Computed values

The reaction O-H* + Hf(OtBu)4 → O-Hf(OtBu)3* + tBuOH (Hf(OtBu)4 = tetrakis(tert-butoxo)hafnium) at a full inhibitor layer of acetic acid (bound by AcOH + OH* → C2H3O2* + H2O; 3.4 per nm²), less one molecule per cell, on amorphous SiO2 with 4.1 OH/nm² (1.45 nm² supercell, gas pressure 10 Pa) was studied in transition-state theory on rev-vdW-DF2//r2SCAN+rVV10 (remark: not checked against measurements; one patch of a glass that a learned potential made; the separated products may be too high; the slab has a lower form; with estimated vibrations), where its Arrhenius activation energy for desorption of the gaseous product at 250 °C equals 0.39 eV and its log10 of the first-order rate constant for desorption of the gaseous product in s⁻¹ at 250 °C equals 11.7.